Calculated properties

GGA-PBEsol run on Na2BaS2 (#164), neutral missing S atom, 30-atom supercell, referenced to the pure elements finished: formation energy = 4.32 eV
r2SCAN meta-GGA run on Ge2BiSbTe5 (#8), neutral missing Bi atom, 36-atom supercell, referenced to the pure elements (remark: doubtful: it includes the strain energy of another functional's geometry) finished: formation energy = 0.95 eV
PET-MAD-S 1.6 (machine-learned potential) run on ordered Sn0.375Ge0.625 (#156), neutral missing Sn atom (next to 3 Ge and 1 Sn), Sn-rich limit, 32-atom supercell finished: formation energy = 0.73 eV
PET-OMat-S (machine-learned potential) run on ordered HfSnS3.5Te0.5 (#8), neutral Te interstitial, 24-atom supercell, referenced to the pure elements finished: formation energy = 0.78 eV
DFT-LDA run on GeBi2Sb2Te7 (#156), neutral Sb on the Bi site (site 2 of 2), 36-atom supercell, referenced to the pure elements (remark: doubtful: it includes the strain energy of another functional's geometry) finished: formation energy = 0.28 eV
r2SCAN meta-GGA run on BiAgBa (#194), neutral missing Ba atom, 24-atom supercell, referenced to the pure elements finished: formation energy = 4.14 eV
rev-vdW-DF2 run on Sb4SeTe5 (P-1), neutral Se-on-Te antisite (site 1 of 3), 30-atom cell, from the pure elements finished: formation energy = -0.12 eV
GGA-PBEsol run on Al3Ni (#65), neutral missing Al atom (next to 10 Al and 2 Ni), Ni-rich limit, 32-atom supercell (remark: doubtful) finished: formation energy = 0.30 eV
MACE-MPA-0 (machine-learned potential) run on ordered TiW0.5Mo0.5Al6 (#139), neutral Al on the Ti site, 32-atom supercell, referenced to the pure elements finished: formation energy = 2.67 eV
GGA-PBE run on ordered Sn0.5Si0.5O2 (#3), neutral Li interstitial, 36-atom supercell, referenced to the pure elements (remark: doubtful: it includes the strain energy of another functional's geometry) finished: formation energy = -2.04 eV
PET-OMAD-S (machine-learned potential) run on MoNbSe2S2 (#156), neutral missing S atom (next to 3 Nb), 24-atom supercell, referenced to the pure elements (remark: doubtful: it includes the strain energy of another functional's geometry) finished: formation energy = 2.85 eV
GGA-PBEsol run on CaCuO2 (P4/mmm), neutral Cu vacancy, 32-atom cell, from the pure elements (remark: doubtful) finished: formation energy = 1.33 eV
r2SCAN meta-GGA run on ordered CuAl0.5Ga0.5S2 (#82), neutral Al on the Ga site, 32-atom supercell, referenced to the pure elements finished: formation energy = -1.05 eV
GGA-PBEsol run on ordered Hf0.25Zr0.75O2 (#38), neutral missing O atom (site 4 of 6), 24-atom supercell, referenced to the pure elements (remark: doubtful) finished: formation energy = 6.26 eV
SevenNet-0 (machine-learned potential) run on chalcopyrite GaAgS2 (#122), neutral missing Ga atom, 32-atom supercell, referenced to the pure elements finished: formation energy = 3.54 eV
GGA-PBE run on GaAlO3 (Cm), neutral Ga vacancy (6-fold site), 30-atom cell, from the pure elements finished: formation energy = 9.12 eV
GGA-PBEsol run on GeSi2N4 (#11), neutral Si on the Ge site, 28-atom supercell, referenced to the pure elements finished: formation energy = -2.45 eV
r2SCAN meta-GGA run on NiIr2Si6 (#12), neutral Ni on the Si site (next to 2 Ir, 2 Ni and 6 Si), 36-atom supercell, referenced to the pure elements (remark: doubtful: it includes the strain energy of another functional's geometry) finished: formation energy = 1.07 eV
BLYP run on Si2CGe (#156), neutral missing Ge atom (site 1 of 2), 32-atom supercell, referenced to the pure elements (remark: doubtful: it includes the strain energy of another functional's geometry) finished: formation energy = -2.66 eV
PBE+D3(BJ) run on Bi2Sb4Te9 (#1), neutral missing Te atom (site 1 of 9), 30-atom supercell, referenced to the pure elements finished: formation energy = 1.51 eV
GGA-PBE run on Sb2STe2 (#160), neutral missing Te atom (3-fold site), 35-atom supercell, referenced to the pure elements (remark: doubtful: it includes the strain energy of another functional's geometry) finished: formation energy = 1.04 eV
MACE-MPA-0 (machine-learned potential) run on AlCo2Nb (#123), neutral missing Nb atom, 32-atom supercell, referenced to the pure elements finished: formation energy = 2.36 eV
GGA-PBE run on InSbNi2O6 (#146), neutral missing Sb atom, 40-atom supercell, referenced to the pure elements (remark: not the ground state) finished: formation energy = 6.11 eV
GGA-PBEsol run on TiSiC2 (#160), neutral missing C atom (next to 3 Si and 1 Ti), (0001) biaxial strain ε = -1% (indexed on the ordered crystal's axes), 64 atoms per cell, elemental reference states (remark: doubtful) finished: formation energy = 2.08 eV
r2SCAN meta-GGA run on Ti4MoN5 (C2/m), neutral Ti vacancy (site 2 of 2), 30-atom cell, from the pure elements finished: formation energy = 2.62 eV
r2SCAN meta-GGA run on corundum V2O3 (R-3c), neutral V vacancy, 40-atom cell, O-rich (remark: doubtful: it includes the strain energy of another functional's geometry) finished: formation energy = -4.27 eV
PET-OMat-S (machine-learned potential) run on Ti2BaAs2O (#123), neutral missing As atom, 24-atom supercell, referenced to the pure elements finished: formation energy = 2.50 eV
revTPSS run on GeSiN2O (#8), neutral Ge on the Si site, 30-atom supercell, referenced to the pure elements (remark: doubtful: it includes the strain energy of another functional's geometry) finished: formation energy = 3.20 eV
DFT-LDA run on ordered Ga0.25Al0.75N (#8), neutral missing N atom (site 6 of 8), 32-atom supercell, referenced to the pure elements (remark: doubtful: it includes the strain energy of another functional's geometry) finished: formation energy = 6.25 eV
GGA-PBE run on ordered Mg0.5Zn0.5O (#166), neutral missing Mg atom, in-plane biaxial strain of -1.6%, (0001) orientation (pseudocubic {111}), 28-atom simulation cell, elemental phases as reference finished: formation energy = 6.94 eV
PET-OMat-S (machine-learned potential) run on TaZrHfSe6, neutral missing Se atom (next to 2 Ta and 1 Zr) in a sheet, 27-atom supercell, referenced to the pure elements finished: formation energy = 2.39 eV
r2SCAN meta-GGA run on TiTaB4 (#191), neutral missing Ti atom, 24-atom supercell, referenced to the pure elements (remark: doubtful: it includes the strain energy of another functional's geometry) finished: formation energy = 3.47 eV